Calculated properties

At the LAK level, ZrTiN (Pmn2_1) (remark: doubtful: it includes the strain energy of another functional's geometry) shows a heat of formation of -1.2 eV per atom.

According to AM05, Ti2WC3 (I4/mmm) (remark: doubtful: it includes the strain energy of another functional's geometry) has a heat of formation of -0.6 eV per atom.

According to DFT-PBE, MgAl2TiO6 (P4/mmm) (remark: doubtful: it includes the strain energy of another functional's geometry) has a heat of formation of -2.3 eV per atom.

At the DFT-PBEsol level, SbGaNAs (R3m) shows a heat of formation of 0.1 eV per atom.

At the DFT-PBEsol level, fluorite-type LaH2 (Fm-3m) (started as I4/mmm) shows a heat of formation of -0.7 eV per atom. In the lab, it shows a formation enthalpy of -201.3 kJ/mol (cubic, 298 K).

According to DFT-PBEsol, Ba2ZrTaO6 (P4/mmm) has a heat of formation of -3.2 eV per atom.

At the PW91 level, Sr2PbTiO6 (P4/mmm) shows a heat of formation of -2.4 eV per atom.

According to PET-MAD-S 1.6 (machine-learned potential), GeSn6C7 (R3m) (remark: doubtful: it includes the strain energy of another functional's geometry) has a heat of formation of 1.1 eV per atom.

According to DFT-r2SCAN, Co2NiPt2CuAl6 (Pmm2) (remark: doubtful: it includes the strain energy of another functional's geometry) has a heat of formation of -0.7 eV per atom.

At the PBE+D3 level, CuZnSn2O6 (R3) shows a heat of formation of -1.2 eV per atom.

According to revPBE, VCo2NiSi2 (Pmc2_1) (remark: doubtful: it includes the strain energy of another functional's geometry) has a heat of formation of -0.4 eV per atom.

At the DFT-r2SCAN level, AuTaN2 (R-3m) shows a heat of formation of -0.6 eV per atom.

At the PW91 level, hexagonal K3Sb shows a heat of formation of -0.5 eV per atom. In experiments on it, the formation enthalpy is -45 kcal/mol, or -0.488 eV/atom (Na3Bi type, 298 K).

At the PBE+D3(BJ) level, H4InNF4 (I4/mcm) shows a heat of formation of -1.6 eV per atom.

At the DFT-PBE level, Ca11Zn4Fe2As12 (C2/m) shows a heat of formation of -0.9 eV per atom.

At the DFT-PBE level, Li7VO6 (R3) (remark: doubtful: it includes the strain energy of another functional's geometry) shows a heat of formation of -2.0 eV per atom.